Computed values

rhombohedral HgCd<sub>4</sub>Se<sub>2</sub>Te<sub>3</sub> [R3m, #160] was studied in SevenNet-0 (machine-learned potential), where its lowest zone-center optical phonon frequency (negative if imaginary) equals 18.11 cm-1.
Within GGA-PBEsol, MoIrGe [Imma] is found to have a lowest zone-center optical phonon frequency (negative if imaginary) of 65.05 cm-1.
hexagonal HfZrCTe [P6<sub>3</sub>mc, #186] was studied in GGA-PBEsol, where its lowest zone-center optical phonon frequency (negative if imaginary) equals 75.40 cm-1, its basal-plane ρ<sub>e</sub>-ph at room temperature equals 12.91 μΩ-cm, its 300 K lattice-scattering resistivity along c equals 17.63 μΩ-cm, its electron-phonon coupling strength λ equals 0.159 and its mean free path of electrons at room temperature equals 19.53 nm.
Mg3Y6Al2In [Immm] (+4.5% shear strain between [010] and [001]) was studied in r²SCAN, where its lowest zone-center optical phonon frequency (negative if imaginary) equals 49.89 cm-1.
Within PET-OMAD-S (machine-learned potential), cubic Y<sub>6</sub>InBiO<sub>2</sub> [Fm-3m, #225] (uniaxial [110] strain of -0.5%) is found to have a lowest zone-center optical phonon frequency (negative if imaginary) of 82.52 cm-1.
Within Stillinger-Weber (force field), CdZn3Se2Te2 [Cm] is found to have a lowest zone-center optical phonon frequency (negative if imaginary) of 71.08 cm-1.
rhombohedral ZnInF<sub>6</sub> [R-3, #148] (+3.6% shear, axes [0001] and [1-100]) was studied in r²SCAN, where its lowest zone-center optical phonon frequency (negative if imaginary) equals 110.2 cm-1.
1T-silicon ditelluride (uniaxial [11-20] strain of -2%) was studied in HSE06+D3(BJ), where its lowest zone-center optical phonon frequency (negative if imaginary) equals 89.39 cm-1.
tetragonal LuCo<sub>2</sub>Ge<sub>2</sub> [I4/mmm, #139] (uniaxial [001] strain of +3%) was studied in r²SCAN (remark: doubtful), where its lowest zone-center optical phonon frequency (negative if imaginary) equals 98.84 cm-1.
trigonal Hf<sub>3</sub>SSe<sub>2</sub>Te<sub>3</sub> [P3m1, #156] (ε<sub>biax</sub> = -4.5% in the (0001) plane, all other strains zero) was studied in rVV10, where its lowest zone-center optical phonon frequency (negative if imaginary) equals 22.02 cm-1.
In4AlSb5 [I-4m2] (+2.25% shear strain between [110] and [001]) was studied in PBEsol+D3(BJ), where its lowest zone-center optical phonon frequency (negative if imaginary) equals 32.51 cm-1.
cubic Mo<sub>6</sub>RuAl [Pm-3, #200] was studied in GGA-PBEsol, where its lowest zone-center optical phonon frequency (negative if imaginary) equals 123.8 cm-1.
monoclinic Ga<sub>2</sub>Al<sub>2</sub>NP<sub>3</sub> [C2, #5] was studied in PET-OMAD-S (machine-learned potential), where its lowest zone-center optical phonon frequency (negative if imaginary) equals 117.0 cm-1.
Within r²SCAN, tetragonal MgAlGaSnAs<sub>4</sub> [I-4, #82] is found to have a lowest zone-center optical phonon frequency (negative if imaginary) of 76.81 cm-1.
Within GGA-PBEsol, rhombohedral MgHgS<sub>2</sub> [R-3m, #166] ((0001) in-plane biaxial strain of +0.5%) is found to have a lowest zone-center optical phonon frequency (negative if imaginary) of 83.00 cm-1, an average ε<sub>∞</sub> of 5.985, an orientationally averaged refractive index in the long-wavelength limit of 2.446 and a linear birefringence (e-ray index minus o-ray index) of 0.900.
Within HSE, T′-lanthanum copper oxide ((100) in-plane biaxial strain of -0.75%) is found to have a lowest zone-center optical phonon frequency (negative if imaginary) of 124.8 cm-1.
monoclinic BeZnHgTe<sub>3</sub> [Cc, #9] was studied in r²SCAN, where its lowest zone-center optical phonon frequency (negative if imaginary) equals 32.09 cm-1.
C40 TaSi2 [P6422] was studied in SevenNet-0 (machine-learned potential), where its lowest zone-center optical phonon frequency (negative if imaginary) equals 79.38 cm-1.
trigonal Zr<sub>6</sub>CO<sub>2</sub> [P-31m, #162] was studied in MACE-MPA-0 (machine-learned potential), where its lowest zone-center optical phonon frequency (negative if imaginary) equals 106.9 cm-1.
CdZn3S3Te [P3m1] (at 1 GPa) was studied in MACE-MPA-0 (machine-learned potential), where its lowest zone-center optical phonon frequency (negative if imaginary) equals 32.88 cm-1.
Within GGA-PBEsol, cubic YTaAl<sub>4</sub> [F-43m, #216] is found to have a lowest zone-center optical phonon frequency (negative if imaginary) of 108.4 cm-1.
Within GGA-PBEsol, hexagonal La<sub>2</sub>PdCuGe<sub>2</sub> [P-6m2, #187] (uniaxial [1-100] strain of +0.8%) is found to have a lowest zone-center optical phonon frequency (negative if imaginary) of 19.94 cm-1.
cubic HfRuSn [F-43m, #216] was studied in GGA-PBEsol, where its lowest zone-center optical phonon frequency (negative if imaginary) equals 145.9 cm-1.
Cs2SeI4 [I4/mmm] (+1.2% biaxial strain in the (001) plane) was studied in r2SCAN+D3(BJ), where its lowest zone-center optical phonon frequency (negative if imaginary) equals 13.48 cm-1, its average ε<sub>∞</sub> equals 3.668 and its orientationally averaged refractive index in the long-wavelength limit equals 1.915.
CuAuSn [F-43m] was studied in LDA, where its lowest zone-center optical phonon frequency (negative if imaginary) equals 110.3 cm-1.
Within r²SCAN, orthorhombic AuGa [Pnma, #62] is found to have a lowest zone-center optical phonon frequency (negative if imaginary) of 40.20 cm-1.
orthorhombic VCrPt<sub>4</sub> [Pmmm, #47] (uniaxial [010] strain of -1.5%) was studied in SevenNet-l3i5 (machine-learned potential), where its lowest zone-center optical phonon frequency (negative if imaginary) equals 55.84 cm-1.
monoclinic CdBr<sub>3</sub> [C2, #5] was studied in WC, where its lowest zone-center optical phonon frequency (negative if imaginary) equals 25.80 cm-1.
Within GGA-PBEsol, Cu2CdGeTe4 [I-42m] (at 1.5 GPa) is found to have a lowest zone-center optical phonon frequency (negative if imaginary) of 37.60 cm-1.
Within HSE, hexagonal SiSn [P6<sub>3</sub>mc, #186] (ε<sub>biax</sub> = -1.5% in the (0001) plane, all other strains zero) is found to have a lowest zone-center optical phonon frequency (negative if imaginary) of 37.88 cm-1.
HfZrSe2Te2 [P-3m1] (+1% biaxial strain in the (0001) plane) was studied in r2SCAN+D3(BJ), where its lowest zone-center optical phonon frequency (negative if imaginary) equals 21.30 cm-1.
Within MEAM (force field), dhcp palladium [P6<sub>3</sub>/mmc, #194] (uniaxial [11-20] strain of +0.8%) is found to have a lowest zone-center optical phonon frequency (negative if imaginary) of 62.25 cm-1.